Simulation summary

DFT-PBE predicts that ordered Na0.5Li0.5SbF6 (space group R-3m, rhombohedral) (under biaxial strain of +1.6% in the (10-10) plane) (remark: doubtful) has a shortest Na–neighbor distance in the first coordination shell of 2.313 angstrom.